DFT results

Formula; Case; Method; Remark; Result
adsorbate-free m-HfO2(-111); ligand transfer O* + BBr3 → O-BBr2* + Br*, which hands Br to a top Hf atom (originally bonded to 6 O), simulation cell with a 1.31 nm² cross-section parallel to the surface; r2SCAN+rVV10; the saddle covers only a later part of the step; zero-point contribution to the energy of the transition state above the separated reactants 0.04 eV
H-terminated InN(0001) apart from the reaction site; reaction AlCH3(g) + NH2* → NH(AlH(CH3))* (insertion in a surface bond) at a surface In atom, θ_H = 0.75 ML, neighbouring In site occupied by H, cell area 1.30 nm²; r2SCAN+rVV10; the surface rearranged as it relaxed; "zero-point vibrational contribution to the energy of the activated complex, relative to the separated reactants -0.08 eV; zero-point vibrational energy (ZPVE) correction to the reaction energy of the product relative to the separated reactants -0.04 eV"
amorphous-phase Na2Si2O5; reaction Na-O + NH3 → Na-NH2 + H-O of one molecule with one Na-O bond, for cleavage of one typical Na–O bond of length 2.33 Å, Na center bound to 5 O, departing O bound to 1 Si and 3 Na, angles at O of 94°, 101° and 113° to the bond; r2SCAN+rVV10; "a learned potential made the glass; other bonds change too; the attacked bond doesn't fully break"; "zero-point energy (ZPE) contribution to the transition state energy, referenced to the isolated molecule and the empty glass 0.04 eV; ZPE correction to the reaction energy (from the gas-phase molecule and pristine glass) 0.07 eV"
bare Pt(111) surface; reaction Pt(MeCp)Me3 → C9H15Pt* + H* (dissociative adsorption), cell cross-section 1.07 nm² parallel to the surface; r2SCAN+rVV10; its electronic state is in doubt; "zero-point vibrational contribution to the energy of the activated complex, relative to the separated reactants -0.16 eV; zero-point vibrational energy (ZPVE) correction to the reaction energy of the product relative to the separated reactants -0.17 eV"
amorphous-phase HfAl2O5; reaction Hf-O + NH3 → Hf-NH2 + H-O of one molecule with one Hf-O bond, one typical site: 2 Å bond, attacked Hf with 7 O neighbors, leaving O with 1 Al and 2 Hf neighbors, angles to the bond 103° and 121°; r2SCAN+rVV10; "a learned potential made the glass; other bonds change too; the attacked bond doesn't fully break"; "zero-point energy (ZPE) contribution to the transition state energy, referenced to the isolated molecule and the empty glass 0.03 eV; ZPE correction to the reaction energy (from the gas-phase molecule and pristine glass) 0.12 eV"
silicon-rich hydrogenated amorphous silicon nitride (SiN:H) with 13% H (modelled as Si52N56H16); reaction Si-H + HCl → Si-Cl + H2 of one molecule with one Si-H bond, at one 1.48 Å bond picked as typical, with the attacked Si bonded to 1 H, 2 N and 1 Si, and the leaving H to 1 Si; r2SCAN+rVV10; "the glass is a bond-switching model; the highest of 2 saddles; a higher saddle may lie on the way"; zero-point energy (ZPE) contribution to the transition state energy, referenced to the isolated molecule and the empty glass 0.00 eV
α-cristobalite SiO2(101) surface with 4.9 single silanols/nm²; etch step (*O)SiF3 + HF(g) + NH3(g) → *OH + NH3(g) + SiF4(g) (HF breaking the last Si-O back bond, with NH3 as the proton's relay), computational cell spanning 1.63 nm² in the surface plane; r2SCAN+rVV10; the saddle covers only a later part of the step; zero-point energy difference, transition state minus isolated reactants 0.17 eV
amorphous-phase In2O3; reaction In-O + NH3 → In-NH2 + H-O of one molecule with one In-O bond, at one 2.1 Å bond chosen for a low-lying TS, where the attacked In has 5 O neighbors and the leaving O has 4 In, at 109°, 122° and 123° to the bond; r2SCAN+rVV10; "a learned potential made the glass; other bonds change too; leaves out any barrier to the bond's final parting; includes a lasting rearrangement of the glass"; zero-point energy (ZPE) contribution to the transition state energy, referenced to the isolated molecule and the empty glass 0.00 eV
clean InAs(001)-β2(2×4); reaction H2O(g) → OH* + H* (dissociative adsorption) at the two atoms of one dimer (bare As and bare As), the dimer is a top one, 2.96 nm² cell; r2SCAN+rVV10; -; "zero-point vibrational contribution to the energy of the activated complex, relative to the separated reactants -0.09 eV; zero-point vibrational energy (ZPVE) correction to the reaction energy of the product relative to the separated reactants -0.04 eV"
amorphous carbon hydrogenated to 36 at.% H (model composition C96H54); reaction C-C + HBr → C-Br + H-C of one molecule with one C-C bond, at a 1.58 Å bond chosen as representative, where the C under attack is bound to 2 H and 2 C and the departing C to 1 H and 3 C, the latter's back bonds at 101°, 106° and 113° to the bond; r2SCAN+rVV10; "the glass is a bond-switching model; the highest of 2 saddles"; zero-point energy (ZPE) contribution to the transition state energy, referenced to the isolated molecule and the empty glass -0.04 eV
uncovered (0001) surface of beta-phase Si3N4; etch step PF3(g) → F (on 1 Si) + PF2 (on 1 N and 1 Si) (PF3 breaking its P-F bond), computational cell spanning 1.50 nm² in the surface plane; r2SCAN+rVV10; "the saddle covers only a later part of the step; the surface is metastable, as it has a lower form"; zero-point energy difference, transition state minus isolated reactants 0.07 eV
amorphous-phase GeS2; reaction Ge-S + HBr → Ge-Br + H-S of one molecule with one Ge-S bond, a single typical 2.21 Å bond between the attacked Ge (bound to 4 S) and the leaving S (bound to 2 Ge, bond angle 98°); r2SCAN+rVV10; "a learned potential made the glass; leaves out any barrier to the bond's final parting"; zero-point energy (ZPE) contribution to the transition state energy, referenced to the isolated molecule and the empty glass 0.02 eV
bare Ir(111) surface; reaction Ru(EtCp)2 → Ru(EtCp)* + EtCp* (dissociative adsorption), cell cross-section 1.02 nm² parallel to the surface; r2SCAN+rVV10; crowded by its periodic images; zero-point vibrational contribution to the energy of the activated complex, relative to the separated reactants -0.15 eV
bare Cu(110) surface; reaction CoCp(CO)2 → Co(C5H5)(CO)* + CO* (dissociative adsorption), cell cross-section 1.08 nm² parallel to the surface; r2SCAN+rVV10; a structure isn't fully relaxed; zero-point vibrational contribution to the energy of the activated complex, relative to the separated reactants -0.09 eV
amorphous-phase ZnSnO3; reaction Sn-O + H2 → Sn-H + H-O of one molecule with one Sn-O bond, attack at Sn 5-fold coordinated by O, leaving O linked to 1 Sn and 2 Zn at 110° and 112° to the reacting bond, one 1.96 Å bond chosen for low product energy; r2SCAN+rVV10; "a learned potential made the glass; other bonds change too; reducing the cations instead may be far more favourable; the attacked bond doesn't fully break"; "zero-point energy (ZPE) contribution to the transition state energy, referenced to the isolated molecule and the empty glass 0.16 eV; ZPE correction to the reaction energy (from the gas-phase molecule and pristine glass) 0.24 eV"